Within r2SCAN, boundary diffusion of the substitutional-Ti/Al-site-vacancy pair along the Σ3 (112) symmetric tilt boundary with [1-10] tilt axis in CsCl-type IrAl (remark: not checked against measurements) is found to have a segregation energy referenced to the identical defect in bulk IrAl (negative values favor segregation) of 0.05 eV.